DFT results

Task: estimate the DFT (LDA) result for MgCd2O3 (space group Cm, #8).
Answer: calculated energy band gap 0.48 eV

Task: estimate the HSE06@PBE result for a sheet of ZrS2 (space group P-3m1) (1 layer).
Answer: calculated minimum direct band gap 2.876 eV